Simulation summary

Q: What does r2SCAN meta-GGA give for PtCu4Au5 in P4/mmm, tetragonal?
A: The Pt 5d PDOS at E_F (states/eV/Pt atom) is 0.50, the Cu 3d PDOS at E_F (states/eV/Cu atom) is 0.099 and the Au 5d PDOS at E_F (states/eV/Au atom) is 0.11.

Task: estimate the r2SCAN meta-GGA result for PdCd2Ga in P63/mmc.
Answer: Pd 4d PDOS at E_F (states/eV/Pd atom) 0.12, Cd 4d PDOS at E_F (states/eV/Cd atom) 0.007, Ga 4s PDOS at E_F (states/eV/Ga atom) 0.062 and Ga 4p PDOS at E_F (states/eV/Ga atom) 0.47